{"compound": "TiSiS", "space_group": "P4/nmm, no. 129", "method": "PBEsol with the coupling to phonons", "electronic specific heat coefficient γ [mJ/(mol K²)]": 1.93}
{"compound": "VGa3", "space_group": "I4/mmm, no. 139", "method": "PBEsol with the coupling to phonons", "electronic specific heat coefficient γ [mJ/(mol K²)]": 2.82}
{"compound": "LiGa2", "space_group": "P63/mmc, no. 194", "method": "PBEsol with the coupling to phonons", "electronic specific heat coefficient γ [mJ/(mol K²)]": 3.64}
{"compound": "Li2Mg3As3", "space_group": "I-4m2, no. 119", "method": "PBEsol with the coupling to phonons", "electronic specific heat coefficient γ [mJ/(mol K²)]": 14.93}
{"compound": "FeSi-type PdAl", "method": "PBEsol with the coupling to phonons", "electronic specific heat coefficient γ [mJ/(mol K²)]": 1.42}
{"compound": "SrLa3Te2", "space_group": "I4mm, no. 107", "method": "PBEsol with the coupling to phonons", "electronic specific heat coefficient γ [mJ/(mol K²)]": 20.23}
{"compound": "HgSn7", "space_group": "P6/mmm, no. 191", "method": "PBEsol with the coupling to phonons", "electronic specific heat coefficient γ [mJ/(mol K²)]": 16.30}
{"compound": "ScRuGe", "space_group": "P-62m, no. 189", "method": "PBEsol with the coupling to phonons", "electronic specific heat coefficient γ [mJ/(mol K²)]": 2.58}
{"compound": "RuCu2Be3", "space_group": "P-3m1, no. 164", "method": "PBEsol with the coupling to phonons", "electronic specific heat coefficient γ [mJ/(mol K²)]": 8.64}
{"compound": "NiAs-type PtSb", "method": "PBEsol with the coupling to phonons", "electronic specific heat coefficient γ [mJ/(mol K²)]": 3.51}
{"compound": "Na2AgSn", "space_group": "F-43m", "method": "PBEsol with the coupling to phonons", "electronic specific heat coefficient γ [mJ/(mol K²)]": 5.08}
{"compound": "La2SI", "space_group": "R-3m", "method": "PBEsol with the coupling to phonons", "electronic specific heat coefficient γ [mJ/(mol K²)]": 11.67}
{"compound": "L10 TiGa", "space_group": "P4/mmm", "method": "PBEsol with the coupling to phonons", "electronic specific heat coefficient γ [mJ/(mol K²)]": 4.29}
{"compound": "TiCuSn", "space_group": "P63mc, no. 186", "method": "PBEsol with the coupling to phonons", "electronic specific heat coefficient γ [mJ/(mol K²)]": 4.39}
{"compound": "MoTc2Si", "space_group": "Fm-3m, no. 225", "method": "PBEsol with the coupling to phonons", "electronic specific heat coefficient γ [mJ/(mol K²)]": 7.43}
{"compound": "NbCoP2", "space_group": "P63/mmc, no. 194", "method": "PBEsol with the coupling to phonons", "electronic specific heat coefficient γ [mJ/(mol K²)]": 4.87}
{"compound": "LiRhIn2", "space_group": "Fm-3m, no. 225", "method": "PBEsol with the coupling to phonons", "electronic specific heat coefficient γ [mJ/(mol K²)]": 4.66}
{"compound": "Mg6AuPb2", "space_group": "P-62m, no. 189", "method": "PBEsol with the coupling to phonons", "electronic specific heat coefficient γ [mJ/(mol K²)]": 9.56}
{"compound": "Ta4SiP", "space_group": "P4/mcc", "method": "PBEsol with the coupling to phonons", "electronic specific heat coefficient γ [mJ/(mol K²)]": 16.62}
{"compound": "BaTl2", "space_group": "Imma, no. 74", "method": "PBEsol with the coupling to phonons", "electronic specific heat coefficient γ [mJ/(mol K²)]": 2.49}
{"compound": "LiScIrSn", "space_group": "F-43m, no. 216", "method": "PBEsol with the coupling to phonons", "electronic specific heat coefficient γ [mJ/(mol K²)]": 8.95}
{"compound": "SrNiAl2Si", "space_group": "I4mm, no. 107", "method": "PBEsol with the coupling to phonons", "electronic specific heat coefficient γ [mJ/(mol K²)]": 6.34}
{"compound": "ScRhGeH", "space_group": "P4/nmm, no. 129", "method": "PBEsol with the coupling to phonons", "electronic specific heat coefficient γ [mJ/(mol K²)]": 6.83}
{"compound": "SrSn5", "space_group": "P6/mmm, no. 191", "method": "PBEsol with the coupling to phonons", "electronic specific heat coefficient γ [mJ/(mol K²)]": 12.32}
{"compound": "Hf2Nb4Ag", "space_group": "I4/mmm, no. 139", "method": "PBEsol with the coupling to phonons", "electronic specific heat coefficient γ [mJ/(mol K²)]": 34.62}
{"compound": "Ba3Pd2", "space_group": "R-3m, no. 166", "method": "PBEsol with the coupling to phonons", "electronic specific heat coefficient γ [mJ/(mol K²)]": 5.18}
{"compound": "YPd2Sn", "space_group": "Fm-3m, no. 225", "method": "PBEsol with the coupling to phonons", "electronic specific heat coefficient γ [mJ/(mol K²)]": 10.64}
{"compound": "LiTc3Pt2", "space_group": "P-6m2, no. 187", "method": "PBEsol with the coupling to phonons", "electronic specific heat coefficient γ [mJ/(mol K²)]": 23.74}
{"compound": "TaAs2S2", "space_group": "R3m, no. 160", "method": "PBEsol with the coupling to phonons", "electronic specific heat coefficient γ [mJ/(mol K²)]": 9.91}
{"compound": "ThPt3B", "space_group": "P4mm", "method": "PBEsol with the coupling to phonons", "electronic specific heat coefficient γ [mJ/(mol K²)]": 8.87}
{"compound": "CaAlSi", "space_group": "I41md, no. 109", "method": "PBEsol with the coupling to phonons", "electronic specific heat coefficient γ [mJ/(mol K²)]": 5.91}
{"compound": "LiRhBeAl", "space_group": "F-43m, no. 216", "method": "PBEsol with the coupling to phonons", "electronic specific heat coefficient γ [mJ/(mol K²)]": 4.84}